Computed values

Cu2ScCrO4 in P-3m1
functional: r2SCAN+U
highest phonon frequency: 759 cm-1
mean phonon frequency: 355 cm-1
Debye temperature of the mean phonon frequency: 682 K
widest phonon gap: 39 cm-1
zero point energy: 66.1 meV/atom
isochoric specific heat at 298 K: 0.529 J/(g K)

CuBS2 in P21
functional: r2SCAN
mean on site force constant (Cu): 79 N/m
mean on site force constant (B): 264 N/m
mean on site force constant (S): 224 N/m

Ba5Nd8Mn4O21 in I4/m, at 300 K
functional: r2SCAN+U
median free path (heat carriers): 2.1 nm
median speed (heat carriers): 2.1 km/s
median lifetime (heat carriers): 1.2 ps

Cu2ZnSiTe3S in Cm
functional: r2SCAN
elastic constant (C11): 104 GPa
elastic constant (C12): 28.9 GPa
elastic constant (C13): 50.6 GPa
elastic constant (C22): 112 GPa
elastic constant (C23): 49.9 GPa
elastic constant (C33): 87.2 GPa

CuAlGeTe4 in I-4, positive charge carriers (holes)
functional: r2SCAN + SOC
remark: The undoped crystal's own electrons and holes change the coefficient by 10 μV/K or more up to 10¹⁸ per cm³ at 300 K, up to 10¹⁹ at 600 K and up to 10²⁰ at 900 K, and the second set's often at heavier doping and lower temperature too. Those values hang on the gap, and on giving electrons and holes the same relaxation time. r2SCAN usually makes a gap too narrow. HSE06 gives these bands a gap of 0.56 eV
highest power factor over relaxation time (with a coefficient of at least 100 microvolt per K, 300 K): 5.2 ×10¹⁰ W/(m K² s)
highest power factor over relaxation time (with a coefficient of at least 100 microvolt per K, 600 K): 25 ×10¹⁰ W/(m K² s)

Ca3Mg4Ga4 in Immm
functional: r2SCAN
superconducting gap: 0.063 meV
London penetration depth: 61 nm
coherence length: 1100 nm
Sommerfeld coefficient with phonon enhancement: 21 mJ/(K² mol of formula units)
states of both spins at Fermi level: 0.57 per eV per atom
plasma energy: 3.9 eV

Sr3SnSe4 in Pmm2
functional: r2SCAN+rVV10
volume: 29.9 Å³/atom

ZnSc2F8 in C2/m
functional: HSE06
electronic permittivity: 2.34
refractive index: 1.53
birefringence: 0.075
reflectance below the gap: 0.044
electronic polarisability: 9.81 Å³ per formula unit

SrErCuS3 in Cmcm
functional: r2SCAN + SOC
undoped carriers of each sign (900 K): 7.1e+15 per cm³

ZnAlPS in R3m, positive charge carriers (holes)
functional: HSE06 + SOC
Seebeck coefficient at 600 K (doping 1e+18 per cm³): 633 μV/K
Seebeck coefficient at 600 K (doping 1e+19 per cm³): 436 μV/K
Seebeck coefficient at 600 K (doping 1e+20 per cm³): 244 μV/K
Seebeck coefficient at 600 K (doping 1e+21 per cm³): 90 μV/K

LiBa2GaS4 in P21/m, holes
functional: r2SCAN + SOC
highest power factor over relaxation time (300 K): 9.2 ×10¹⁰ W/(m K² s)
highest power factor over relaxation time (600 K): 20 ×10¹⁰ W/(m K² s)
highest power factor over relaxation time (900 K): 28 ×10¹⁰ W/(m K² s)

SrCeO3 in Pnma, positive charge carriers (holes)
functional: r2SCAN + SOC
Seebeck coefficient at 900 K (doping 1e+18 per cm³): 832 μV/K
Seebeck coefficient at 900 K (doping 1e+19 per cm³): 634 μV/K
Seebeck coefficient at 900 K (doping 1e+20 per cm³): 436 μV/K
Seebeck coefficient at 900 K (doping 1e+21 per cm³): 242 μV/K